Mn4Ge (No. 87) by r²SCAN → noncoplanar stabilization energy relative to the most stable coplanar or collinear spin configuration 0.0 meV per magnetic atom, ∠(S_i, S_j) for the closest spins that are neither parallel nor antiparallel 95 deg, net magnetic moment per magnetic atom with unconstrained spin directions 0.00 μ_B, μ₀M (noncollinearity allowed) 0.00 T, energy of the FM state above the lowest magnetic order (collinear or noncollinear) 198 meV per magnetic atom